Computed values

LAK + Landauer transport gives the Σ5 (210)[001] symmetric tilt GB in CsCl-type NiAl with Cu on Ni sites (5.45 solute atoms per nm²) (remark: the same calculation in r2SCAN missed its lab check on pure metals' clean boundaries; may not be converged) a ΔRA relative to the clean boundary of 0.097 fΩ m², a specific resistance of 0.948 fΩ m², an average electron reflection coefficient of 49.0 % and a G/A (Landauer) of 0.5172 ×10¹⁵ S/m².

r2SCAN + Landauer transport gives Ag in bcc Mo (at the Σ13 (431)[-111] STGB) (substituting for Mo, 0.99 solute atoms per nm²) (remark: this method missed its lab check on pure metals' clean boundaries; may not be converged) a ΔRA relative to the clean boundary of 0.036 fΩ m², a specific resistance of 0.847 fΩ m², an average electron reflection coefficient of 50.1 % and a G/A (Landauer) of 0.5918 ×10¹⁵ S/m².

LAK + Landauer transport gives Ni at the Σ9 (114)[1-10] symmetric tilt grain boundary in bcc W (substituting for W, 4.69 solute atoms per nm²) (remark: the same calculation in r2SCAN missed its lab check on pure metals' clean boundaries; the functionals differ widely on the added resistance; may not be converged) a ΔRA relative to the clean boundary of 0.5 fΩ m², a specific resistance of 2.04 fΩ m², an average electron reflection coefficient of 60.9 % and a G/A (Landauer) of 0.2985 ×10¹⁵ S/m².

r2SCAN + Landauer transport predicts that C interstitial at the asymmetric Σ27 (1 -4 1)/(-11 -4 5) grain boundary in fcc Ir (35.4° misorientation) (site ranked 18 of 148 from the most stable by a learned potential, 1.06 solute atoms per nm²) (remark: this method missed its lab check on pure metals' clean boundaries) has a ΔRA relative to the clean boundary of 0.011 fΩ m², a specific resistance of 0.633 fΩ m², a mean electron reflection probability for incidence from the (1 -4 1) grain of 56.7 %, a mean electron reflection probability for incidence from the (-11 -4 5) grain of 55.9 % and a G/A (Landauer) of 0.8893 ×10¹⁵ S/m².